Calculated properties

Formula, System, Functional, Remark, IR band intensity per simulation cell (sum over both field directions parallel to the surface) [km/mol]
a-SiO2 (4.1 OH/nm²), "band of the Hf-N stretch of N bonded to two C and Hf (mixed with the skeletal bend at N bonded to two C and Hf; the lower in wavenumber of 2 such; 2 modes per cell) at the reacting site before the step O-H* + O-Hf(NEtMe)3* → (O)2Hf(NEtMe)2* + HNEtMe (earlier: Hf(NEtMe)4 binds at O-H and loses NEtMe as HNEtMe), computational cell 1.5 nm² in area", PBEsol, "not checked against measurements; one small patch, and a learned potential made the glass; rough, from few k-points", 58